Simulation summary

| Compound | Space group | Case | Method | Result |
|---|---|---|---|---|
| C14 V₂Zr | - | - | vdW-DF2 | density of states within about 0.4 eV of the Fermi energy 1.588 states/eV per atom |
| Sn₂Si₃C₂Ge₃ | I4̄m2, no. 119 | In dopant on a Si site (next to 4 C), 1 in every 15 substituted | DFT (r2SCAN) | density of states within about 0.4 eV of the Fermi energy 0.088 states/eV per atom |
| ZnPdNbTi | P4mm, no. 99 | neutral Pd vacancy, periodic cell with 32 atoms | DFT (PBEsol) | density of states within about 0.4 eV of the Fermi energy 0.847 states/eV per atom |
| Sc4PSe2S | P2/m | - | DFT (r2SCAN) | density of states within about 0.4 eV of the Fermi energy 0.452 states/eV per atom |
| VSiC₂ | P3m1, no. 156 | Bi dopant on a Si site (site 2 of 3), 1 in every 12 substituted | HSE12 | density of states within about 0.4 eV of the Fermi energy 0.171 states/eV per atom |
| Bi₃Y₈SbTe₄ | R3̄m, no. 166 | S dopant on a Te site (site 1 of 2), 1 in every 8 substituted | DFT (PBEsol) | density of states within about 0.4 eV of the Fermi energy 0.412 states/eV per atom |
| CaCo2B2N | I4/mmm | - | MVS | density of states within about 0.4 eV of the Fermi energy 0.532 states/eV per atom; spin polarisation of the electronic states near the Fermi level -63.60 %; maximum local spin moment 0.729 μB |
| PdNb₂ | P4/nmm, no. 129 | - | hybrid DFT (HSE06) | density of states within about 0.4 eV of the Fermi energy 0.636 states/eV per atom |
| Pt₅Rh₆Ta | Cmmm, no. 65 | - | DFT-LDA | density of states within about 0.4 eV of the Fermi energy 1.186 states/eV per atom |
| Al₂Zn₄Ag₃ | C2/m, no. 12 | Pt dopant on an Ag site (next to 2 Ag, 4 Al and 6 Zn), 1 in every 12 substituted | r²SCAN-L | density of states within about 0.4 eV of the Fermi energy 0.285 states/eV per atom |
| Nb₆TaHf | Amm2, no. 38 | neutral Ta-on-Nb antisite defect (site 2 of 4), periodic cell with 32 atoms | N12 | density of states within about 0.4 eV of the Fermi energy 1.429 states/eV per atom |
| NiCa₂C₂ | P3̄m1, no. 164 | neutral C vacancy, periodic cell with 30 atoms | r²SCAN+rVV10 | density of states within about 0.4 eV of the Fermi energy 0.503 states/eV per atom |
| Zn₃GeSb₄ | I4̄2m, no. 121 | neutral Ge-on-Zn antisite defect (site 1 of 2), periodic cell with 32 atoms | DFT (r2SCAN) | density of states within about 0.4 eV of the Fermi energy 0.386 states/eV per atom |
| Mo₂V₅Nb | I4/mmm, no. 139 | neutral Nb vacancy, periodic cell with 32 atoms | DFT (r2SCAN) | density of states within about 0.4 eV of the Fermi energy 1.262 states/eV per atom |
| In₃AuPd₄ | P4/mmm, no. 123 | neutral In vacancy (site 3 of 3), periodic cell with 32 atoms | DFT (PBEsol) | density of states within about 0.4 eV of the Fermi energy 0.390 states/eV per atom |
| Zr3AlN | Cmcm | - | hybrid DFT (HSE06) | density of states within about 0.4 eV of the Fermi energy 0.415 states/eV per atom |